Computed values

At the PET-MAD-S 1.6 (machine-learned potential) level, SrIrSiGe2 [Fmm2] shows an enthalpy of mixing ΔH_mix from the I4mm end members SrIrGe3 and SrIrSi3 of 17.53 meV atom⁻¹.